Simulation summary

According to r²SCAN, the 197Au Mössbauer spectrum of Tb2AuAl6Si4 (terbium gold aluminum silicide) (R-3m) has an Au quadrupole splitting of 0.85 mm/s, an electric field gradient (EFG) V<sub>zz</sub> at gold nuclei of 7.97 ×10²¹ V/m² and an Au quadrupolar asymmetry parameter η<sub>Q</sub> of 0.00. According to r²SCAN, Au-197 Mossbauer data on AuVHf<sub>2</sub>N (P4/mmm) has an Au quadrupole splitting of -0.96 mm/s, an electric field gradient (EFG) V<sub>zz</sub> at gold nuclei of -9.02 ×10²¹ V/m² and an Au quadrupolar asymmetry parameter η<sub>Q</sub> of 0.00. At the r²SCAN level, Au-197 Mossbauer data on Au<sub>4</sub>BaAs<sub>3</sub> (P4/mmm) shows an Au quadrupole splitting of -0.68 mm/s, an electric field gradient (EFG) V<sub>zz</sub> at gold nuclei of -6.07 ×10²¹ V/m² and an Au quadrupolar asymmetry parameter η<sub>Q</sub> of 0.58. At the r²SCAN level, Ir-193 Mossbauer data on PdIrLa<sub>4</sub> (P2<sub>1</sub>/m) shows an Ir quadrupole splitting of -4.79 mm/s, an electric field gradient (EFG) V<sub>zz</sub> at iridium nuclei of -29.2 ×10²¹ V/m² and an Ir quadrupolar asymmetry parameter η<sub>Q</sub> of 0.63. According to r²SCAN, Au-197 Mossbauer data on Al<sub>3</sub>AuMg<sub>3</sub>Si<sub>2</sub> (P-62m) has an Au quadrupole splitting of -0.25 mm/s, an electric field gradient (EFG) V<sub>zz</sub> at gold nuclei of -2.32 ×10²¹ V/m² and an Au quadrupolar asymmetry parameter η<sub>Q</sub> of 0.00. According to r²SCAN, Ir-193 Mossbauer data on Sn<sub>4</sub>IrRh<sub>3</sub>Ca<sub>2</sub> (P-4m2) has an Ir quadrupole splitting of 1.35 mm/s, an electric field gradient (EFG) V<sub>zz</sub> at iridium nuclei of 8.78 ×10²¹ V/m² and an Ir quadrupolar asymmetry parameter η<sub>Q</sub> of 0.00. According to r²SCAN, Ir-193 Mossbauer data on PdIr<sub>2</sub>V<sub>2</sub> (P4/mbm) has an Ir quadrupole splitting of -0.68 mm/s, an electric field gradient (EFG) V<sub>zz</sub> at iridium nuclei of -4.34 ×10²¹ V/m² and an Ir quadrupolar asymmetry parameter η<sub>Q</sub> of 0.26. At the r2SCAN+rVV10 level, Au-197 Mossbauer data on AuAs<sub>2</sub>F<sub>12</sub> (P-1) shows an Au quadrupole splitting of -2.99 mm/s, an electric field gradient (EFG) V<sub>zz</sub> at gold nuclei of -28.1 ×10²¹ V/m² and an Au quadrupolar asymmetry parameter η<sub>Q</sub> of 0.16.